OAc⁻ formation via the gas-phase ion-pair process Mn(OAc) + e → OAc⁻ + Mn⁺ + e by B2GP-PLYP-D3(BJ)//ωB97X-D3(BJ) (remark: not checked against measurements) => thermochemical threshold energy at 0 K 7.83 eV
hydroxylated m-ZrO2(-111), bridging OH coverage 4.5 nm⁻², H2O adsorbed on a full inhibitor layer of bis(dimethylamino)dimethylsilane (bound by SiMe2(NMe2)2 + H* → SiC4H12N* + C2H7N; 2.3 per nm²), supercell area of 1.33 nm² by ωB97M-V//r2SCAN+rVV10 (remark: r2SCAN+rVV10 missed its lab check on layers' densities and losses) => molecular adsorption energy (negative if bound) -1.06 eV
S_Sc at the Al3Sc(111)//Ru(0001) CSL interface, substituting on the most open Sc site, one solute atom per 0.87 nm², matched at 3:13 surface cells, rotated by 16.1°, Ru strained by 2.7% and 2.7% by r2SCAN (remark: not checked against measurements; an idealized interface, with no sites tried inside the Ru; the solute relaxes over 1 Å off that site) => segregation energy from a substitutional site in bulk Al3Sc (negative if bound) -0.93 eV
NiAl [No. 221], bromine interstitial defect (Br_i), most favorable position, Br surrounded by 4 Ni and 4 Al atoms, with respect to Br in gaseous Br2 by r2SCAN+rVV10 on rescaled r2SCAN geometries (remark: not checked against measurements; the small cell strains the interstitial, raising its energy) => solution energy (without zero-point energy) 7.70 eV, solution energy (with zero-point energy from r2SCAN) 7.74 eV
gas-phase dissociation SiH3(nBu)⁺ → SiH2(nBu)⁺ + H by ωB97M-V//ωB97X-D3(BJ) (remark: not checked against measurements) => dissociation energy at 0 K 0.98 eV
hydroxylated m-HfO2(-111) with 2.3 terminal and 2.3 bridging OH groups per nm², band of the skeletal bend at C bonded to C and three F (mixed with the skeletal bend at C bonded to C and two O; the 3rd highest in wavenumber of 4 such; 3 modes per cell) at the reacting site after the step OH* + CF3COOH → O2CCF3* + H2O, simulation cell of 1.3 nm² by rev-vdW-DF2 (remark: such values missed their lab check in r2SCAN+rVV10; the product may have lower forms) => harmonic wavenumber (intensity-weighted mean) 471 cm-1
CH3Cl adsorbed on N/Ti-terminated TiN(100) by detailed balance with unit sticking on r2SCAN+rVV10//rev-vdW-DF2 (remark: the same calculation in rev-vdW-DF2 missed its lab check on binding energies) => log10 of the desorption rate constant in s⁻¹ (200 °C) 9.8, log10 of the desorption rate constant in s⁻¹ (300 °C) 10.6, log10 of the desorption rate constant in s⁻¹ (400 °C) 11.1
wurtzite-type AlN with beryllium substituted on 12.5% and titanium on 12.5% of the cation sites, stress-free, Al36Be6Ti6N48 SQS supercell, one configuration by HSE06 (remark: this method missed its lab check) => calculated band gap (counting any defect levels) 3.0 eV
H interstitial in amorphous In-Ga-Zn-O (In:Ga:Zn = 3:2:1), 174-atom supercell, sample 1 by HISS (remark: a learned potential made the glass; the activation energy is too high, to judge by measurements) => long-range migration barrier from the deepest site (charge +1) 1.46 eV
heavily Mg-doped GaN (P6₃mc) at a doping level of 9.2×10²⁰ cm⁻³ (2.08% of Ga replaced), periodic dopants in the neutral charge state, lattice vectors of the r2SCAN-relaxed undoped host, spin-orbit effects omitted by TASK on r2SCAN geometries (remark: not checked against measurements) => Fermi level below the valence band edge 0.123 eV, Fermi level below the conduction band edge 3.140 eV
4H-SiC [P63mc], P on C's site next to interstitial H, 4H polytype, charge +1, spin 1/2, on the hexagonal site of C, about Cs symmetry, nucleus: Si with 3 C at 1.85 to 1.86 Å, 1 H at 1.95 Å and 1 P at 2.16 Å, 1.95 Å from the atom with the most spin by PBEsol on HSE06 geometries (remark: this charge is never the stable one) => net spin on the atom (in its Voronoi cell) 0.044 electrons
B20 CoSi(001) / 4 atomic planes of hcp Ru(0001) / B20 CoSi(001) junction, layers named in order from the bottom, domain matching 5:15:5 in surface cells, strain within 1.7%, close-packed rows offset in azimuth by 3° then 3° relative to the preceding layer by r2SCAN (remark: an idealized interface) => interlayer spacing (between the lower CoSi and the Ru) 2.34 Å, shortest Si-Ru distance (between the lower CoSi and the Ru) 2.29 Å, shortest Co-Ru distance (between the lower CoSi and the Ru) 2.32 Å
an isolated pair of neutral Sn atoms, lowest electronic state found, head-on collision, by centre-of-mass energy by scalar-relativistic Hartree-Fock (remark: not checked against measurements) => distance of closest approach (at 1 eV) 2.224 Å, distance of closest approach (at 3 eV) 2.074 Å, distance of closest approach (at 10 eV) 1.811 Å, distance of closest approach (at 30 eV) 1.533 Å, distance of closest approach (at 100 eV) 1.243 Å, distance of closest approach (at 300 eV) 0.997 Å
the gas-phase dissociative ionization e⁻ + BMe(NH2)2 → BMe(NH2) + NH2⁺ + 2 e⁻ by PBE0-D3(BJ)//ωB97X-D3(BJ) (remark: not checked against measurements) => thermochemical threshold energy at 0 K 16.40 eV
SiH3SiH* fragmentation step giving SiH3* + SiH* on a CoSi(100) slab with an Co/Si mixed termination by rev-vdW-DF2 (remark: this method missed its lab check) => activation barrier from the adsorbed reactant 0.37 eV
CsCl-type RhAl(110)–rock-salt TaN(111)–CsCl-type RhAl(110) trilayer with 7 atomic planes of N-terminated TaN, layers named in order from the bottom, domain matching 8:12:8 in surface cells, strain within 2.9%, close-packed rows offset in azimuth by 7° then 7° relative to the preceding layer by r2SCAN (remark: this method missed its lab check; an idealized interface; a layer is distorted or partly rebuilt) => work of adhesion (between the TaN and the upper RhAl) 1.14 J/m²
a-SiO2 with an OH site density of 4.1 sites/nm², isopropoxodimethylaluminium adsorbed on a full inhibitor layer of bis(dimethylamino)dimethylsilane (bound by SiMe2(NMe2)2 + H* → SiC4H12N* + C2H7N; 2.1 per nm²), supercell area of 1.45 nm² by transition-state theory on ωB97M-V//r2SCAN+rVV10 (remark: not checked against measurements; one patch of a glass that a learned potential made; the slab has a lower form; with estimated vibrations) => Arrhenius activation energy of molecular desorption (250 °C) 1.36 eV, log10 of the rate constant of molecular desorption in s⁻¹ (150 °C) 4.3, log10 of the rate constant of molecular desorption in s⁻¹ (250 °C) 7.4, log10 of the rate constant of molecular desorption in s⁻¹ (350 °C) 9.5
isolated neutral N–O diatomic system, lowest electronic state found, classical scattering, repulsive part of the potential, vs. center-of-mass energy by scalar-relativistic r2SCAN (remark: not checked against measurements) => momentum-transfer cross section (at 100 eV) 1.14 Å², momentum-transfer cross section (at 300 eV) 0.657 Å², momentum-transfer cross section (at 1000 eV) 0.264 Å², momentum-transfer cross section (at 3000 eV) 0.0883 Å²
ionizing electron–molecule collision e + Al(NCO) → NCO + Al⁺ + 2e in the gas phase by r2SCAN-D4//ωB97X-D3(BJ) (remark: not checked against measurements) => thermochemical threshold energy at 0 K 11.30 eV
hydrogenated amorphous silicon carbonitride (SiCN:H) with 21% H (modelled as Si46N32C26H28), one He atom, at one cell's bottleneck, in a ring of 9 Si, 4 C and 5 N atoms, centred 1.49 Å from the nearest atom of the undisturbed glass, closest contact He to H 1.72 Å, at the transition state by r2SCAN+rVV10 (remark: the glass is a bond-switching model) => harmonic wavenumber of the guest with the glass held still (highest mode) 510 cm-1, harmonic wavenumber of the guest with the glass held still (2nd highest mode) 440 cm-1
OH⁺ + Sb + 2e⁻ fragmentation channel of gas-phase Sb(OH) under electron ionization by CCSD(T)//ωB97X-D3(BJ) (remark: not checked against measurements) => thermochemical threshold energy at 0 K 15.90 eV
reaction MoH2(cyclo[CCHCHCHCH])(Cp)* → MoH2(Cp)* + cyclo[CCHCHCHCH]* on Mo(110) by rev-vdW-DF2 => Mo-C distance in the transition state (breaking bond) 3.09 Å, magnitude of the transition state's imaginary frequency (rigid slab) 92 cm-1, net Bader charge on the adsorbate in the transition state -1.37 e, zero-point correction to the forward barrier -0.04 eV
SiO2 on 4H-SiC(1-100), Si atom (bonded to 4 O at 1.60 to 1.64 Å; 4.0 Å into the amorphous SiO2 from the interface) in a stack by HSE06 ΔSCF (remark: atoms' shifts narrowly missed their lab check; one small model of the interface; the frozen core made Si's shifts 12% too large in test molecules; includes this model's interface dipole) => core-level Si 2p binding-energy shift (relative to the mean line inside the 4H-SiC) 2.64 eV
a-InGaZnO4 (cooling rate 3 K/ps), Zn atom (bonded to 4 O at 1.87 to 2.04 Å), quenched, defect-free, sample ID 5 by LAK on r2SCAN geometries (remark: such values missed their lab check; a learned potential made the glass) => quadrupole coupling C_Q of ⁶⁷Zn -21.7 MHz
bare CoSi2(111), ending in a Si-Co-Si trilayer, C atom (in C2H5Al; bonded to 2 H, C and Al) of reacted AlEt3 (split into C2H5Al (on Co and Si) and 2 × C2H5 (on Si)), coverage 0.91 per nm² by r2SCAN+rVV10 (remark: other products may be lower) => bond length C-H 1.10 Å, bond length C-C 1.53 Å, bond length C-Al 1.97 Å, height above the adsorbate-free surface's top heavy atom 3.1 Å
clean W(110) surface, reaction C5HF6O2* + H2 → Hhfac + H* at a full inhibitor layer of hexafluoroacetylacetone (enol) (bound by Hhfac → C5HO2F6* + ½ H2; 2.0 per nm²), supercell area of 1.48 nm² by rev-vdW-DF2//r2SCAN+rVV10 (remark: r2SCAN+rVV10 missed its lab check on layers' densities and losses) => transition-state energy (relative to the separated reactants) 0.77 eV, largest barrier from a minimum on the path itself 2.05 eV, reaction energy (from the separated reactants to the adsorbed products) 0.32 eV, reaction energy (from the separated reactants to the separated products) 3.14 eV, desorption energy of the gaseous product 2.83 eV
bare Cu(111), bis(cyclopentadienyl)ruthenium adsorbed on a full inhibitor layer of butanethiol (bound by BuSH → C4H9S* + ½ H2; 6.1 per nm²), less one molecule per cell,, 1.48 nm² cell, gas at 10 Pa by transition-state theory on rev-vdW-DF2//r2SCAN+rVV10 (remark: not checked against measurements; with estimated vibrations) => log10 of the equilibrium fractional coverage by the intact molecule, ignoring reactions (250 °C) -12.0
isolated neutral Cr–Fe diatomic system, lowest state found, referenced to the free atoms by scalar-relativistic MP2 (remark: not checked against measurements; far from CCSD(T), as second order isn't enough) => interaction energy (1 Å apart) 46.90 eV
amorphous oxide with a metal composition of In:Ga:Zn = 2:1:1, O atom (bonded to 2 Ga and 2 Zn; 2.72 Å from the defect) at an O vacancy holding two H (charge +2; as one H on metal and a hydroxyl; the missing O was bonded to 1 In, 1 Ga and 2 Zn; nearest metals In at 1.8 Å, Zn at 2.0 Å, Zn at 2.2 Å, Ga at 2.4 Å and Zn at 3.6 Å) by HSE06 on r2SCAN geometries (remark: such values missed their lab check; a learned potential made the glass) => quadrupole coupling C_Q of ¹⁷O 4.11 MHz
nitrogen incorporated in place of oxygen in an amorphous oxide of In, Ga and Zn in the atomic ratio 1:1:2, O site with initial bond lengths O–Zn = 1.93, 2.01, 2.11 Å and O–In = 2.08 Å by r2SCAN (remark: a learned potential made the glass; not checked against measurements, and a related check on crystals missed; a single hole may be bound too weakly; one site in one model) => effective correlation energy U 0.26 eV
C15 ZrMo2 [Fd-3m], r2SCAN structure by HSE06 => mean Fermi velocity 7.37 ×10⁵ m/s
silicon (amorphous, hydrogenated, 10 at.% H, cell formula H12Si108), reaction Si-Si + H2 → Si-H + H-Si of one molecule with one Si-Si bond, lowest located in a site search for this bond type by rev-vdW-DF2 on r2SCAN+rVV10 geometries (remark: barely checked against measurements; a learned potential made the glass; some cells of the glass have a lower form; probably about 0.2 eV too low, to judge by coupled cluster on molecules) => transition-state energy (relative to the free gas and the empty glass) 0.94 eV